| compound | space group | system | functional | remark | result |
|---|---|---|---|---|---|
| GaMe3 adsorbed on Ge(100)-(2×1), with one SH and one H on each dimer, and every SH on the same side of the row | - | coverage 0.78 per nm², reacted: split into GaC2H7S (with SH from the surface, unbound) and CH3 (on Ge), 1 Ga-C bond opened | ωB97M-V//r2SCAN+rVV10 | not checked against measurements; other products may be lower | reactive chemisorption energy, gas-phase reference (negative = exothermic) -0.97 eV |
| silicon (Si) | No. 227 | (111) cleavage with Ge replacing Si atoms at the fracture plane, Γ_Ge = 3.9 nm⁻² (1 per 2 primitive 2D cells), cell charge q = 0, cleaved between atomic planes spaced by 2.36 Å | r²SCAN | on a k-mesh that may miss the band edges | calculated Eg (rigid opening δ = 0.25 Å) 0.80 eV; calculated Eg (rigid opening δ = 0.45 Å) 0.73 eV; calculated Eg (rigid opening δ = 0.6 Å) 0.65 eV; calculated Eg (rigid opening δ = 0.65 Å) 0.62 eV; calculated Eg (rigid opening δ = 0.9 Å) 0.44 eV; calculated Eg (rigid opening δ = 1.4 Å) 0.13 eV |
| a-InGaZnO (In:Ga:Zn = 1:2:1) | - | O atom (bonded to 2 Ga and 2 Zn; 2.89 Å from the defect) at interstitial H (charge +1; as a hydroxyl; nearest metals Zn at 2.4 Å, Ga at 2.5 Å, In at 2.7 Å, Zn at 2.8 Å and Zn at 2.9 Å) | HSE06 on r2SCAN geometries | such values missed their lab check; a learned potential made the glass | nuclear quadrupole coupling constant C_Q of ¹⁷O 3.19 MHz |
| O-vacancy–F complex near the SiO2/Si0.75Ge0.25(001) interface (Si0.75Ge0.25 strained to Si) | - | 0.4 Å from interface 1 on the amorphous SiO2 side | HSE06 | one site in one model; its depth differs with its charge | M_tot (spin) for charge state -1 0.00 μ_B; shortest bond distance from the F atom, to a neighbouring Si, charge state -1 1.586 Å; intrinsic atomic orbital charge, F atom, q = -1 -0.55 e |
| Si on an Al site at the Al-terminated θ-CuAl2(001)/Ta-terminated WC-type TaN(0001) coincidence interface | - | 1 solute per 1.08 nm², 3:15 surface unit cell match, twist angle 15°, TaN strain 0.1% and -3.7% | r²SCAN | not checked against measurements; an idealized interface, with no sites tried inside the TaN; may depend strongly on the coverage; the host has moments that may be an artifact; the conductor would break within itself first; the fracture surfaces are metastable | surface segregation energy of a substitutional solute from bulk CuAl2 onto the CuAl2 fracture surface (< 0 when bound) -0.61 eV |
| 1T-HfS2 | P-3m1 | Pb on Hf's site | r2SCAN+rVV10 with HSE06 band edges | - | lowest value of q among the stable charge states -2 e |
| 4H-SiC | P63mc | B on Si's site next to Cl on C's site, 4H polytype, charge +1, spin 1/2, on the hexagonal site of C and the quasi-cubic site of Si, about C1 symmetry, nucleus: Cl with 3 Si at 2.20 to 2.48 Å and 1 B at 2.36 Å, part of the defect, 2.48 Å from the atom with the most spin | HSE06 | - | integrated spin magnetization in the atom's Voronoi volume 0.020 electrons; site-projected net spin of s character (PAW sphere) 0.006 electrons; p-projected spin magnetization within the atom's PAW sphere 0.005 electrons; integrated d spin density inside the atomic PAW sphere 0.002 electrons |
| gaseous TaCl4Br | - | name: bromotetrachlorotantalum | binary-encounter-Bethe (BEB) theory on G0W0 levels//ωB97X-D3(BJ) | not checked against measurements | total electron ionization cross section at 12 eV 0.317 Å²; total electron ionization cross section at 15 eV 3.14 Å²; total electron ionization cross section at 20 eV 8.87 Å²; total electron ionization cross section at 30 eV 16.0 Å²; total electron ionization cross section at 50 eV 21.2 Å²; total electron ionization cross section at 70 eV 21.9 Å² |